Cu11Sb3 (space group Pm), neutral Sb vacancy (site 2 of 3), Cu-rich case, periodic cell with 28 atoms by r²SCAN+SOC (remark: doubtful: it includes the strain energy of another functional's geometry) -> E_form 1.78 eV
Zn3YN3 (space group P6_3/mmc), Si atom occupying a N lattice site (6-fold site), doped with 16.7% silicon by LDA (remark: doubtful) -> total spin moment ms of the cell 0.001 μ_B, maximum site-projected spin moment 0.000 μ_B
Cs3Cl2Br (space group P-3m1), S atom occupying a Br lattice site, sublattice concentration 1/4 by HSE06 -> calculated largest spacing between adjacent energy levels near the Fermi level 2.949 eV, calculated occupied-unoccupied gap 1.553 eV, total spin moment ms of the cell 1 μ_B, maximum site-projected spin moment 0.513 μ_B
SnInZr (space group Cmcm), (001) surface plane, 4.2 Å thick film by HSE06 (remark: doubtful) -> density of states within about 0.2 eV of the Fermi energy 0.211 states/eV per atom
NiPt5 (space group P-62m) by r²SCAN -> calculated band-gap energy 0.00 eV
Al2SrAs2 (space group P6_3/mmc), (11-20) surface plane, 4.0 Å thick film by LDA -> electron affinity (EA) 3.02 eV
ScGa2AlN4 (space group Amm2), P substituting for N (next to 1 Al, 2 Ga and 1 Sc), 1 in 16 by r²SCAN+rVV10 -> calculated largest spacing between adjacent energy levels near the Fermi level 2.190 eV, calculated occupied-unoccupied gap 2.190 eV
Hf3TaSe8 (space group P-3m1), neutral Ta-on-Hf antisite (site 1 of 2), 36-atom cell by HSE06+D3(BJ) -> density of states within about 0.4 eV of the Fermi energy 0.267 states/eV per atom
BiNiZr (space group F-43m), (110) surface plane, 6.6 Å thick film by HSE06 -> work function 3.94 eV
Cd3MgS2Se2 (space group Amm2) by PBEsol+D3(BJ) -> calculated largest spacing between adjacent energy levels near the Fermi level 1.039 eV, calculated occupied-unoccupied gap 1.039 eV
Mn2Cu2Ca3Sb4 (space group P-3m1), neutral Sb self-interstitial, vs. pure elements, 33 atoms/cell by HSE06 (remark: doubtful: it includes the strain energy of another functional's geometry) -> E_form 4.47 eV
Rb4IrO4 (space group C2/m), (010) surface, 12.9 Å film by r²SCAN (remark: doubtful: two programs disagree under PBEsol) -> calculated band-gap energy 0.38 eV
Ti3MoPt (space group Cmcm) by PET-MAD-S 1.6 (machine-learned potential) -> heat of formation -0.57 eV per atom
Rb4TeSSe4 (space group Cm) by SG4 -> conduction-band effective mass 0.51 m_e
TlKS (space group P2_1/m), (100) surface plane, 22.2 Å thick film by SevenNet-0 (machine-learned potential) -> surface energy γ 0.09 J/m^2
MnV2Br6 (space group C2/m), 2D sheet, 2 layers thick by HSE06 (remark: not the ground state) -> electron affinity (EA) 2.91 eV
Mg2Pb5Se7 (space group P-1), Au substituting for Mg, 1 in 4 by PBEsol -> ΔE_sub 3.01 eV
Cd2Mg2Se3Te (space group R3m), (11-20) surface plane, 8.7 Å thick film by HSE06 -> calculated band-gap energy 2.54 eV
PtSe4, Ir atom occupying a Pt lattice site in a sheet, sublattice concentration 1/4 by HSE06 -> calculated largest spacing between adjacent energy levels near the Fermi level 0.211 eV, calculated occupied-unoccupied gap 0.000 eV
NaHF2 (space group Pnnm), (001) surface, 10.3 Å film by PBEsol -> E_vac − E_VBM 8.19 eV
SnPtNb14 (space group Cmmm), Zr atom occupying a Nb lattice site (site 6 of 6), doped with 3.57% zirconium by r²SCAN -> density of states within about 0.4 eV of the Fermi energy 0.978 states/eV per atom
Ca2AsH (space group Cmcm), neutral H self-interstitial, periodic cell with 32 atoms by r²SCAN -> max. displacement of host atoms 1.239 angstrom
NiZn2Al6 (space group P-62m) by r²SCAN+rVV10 -> volume 14.9 A^3/atom
Hg2Cd2MgTe5 (space group Imm2), (010) surface plane, 4.6 Å thick film by HSE06 -> E_vac − E_VBM 5.74 eV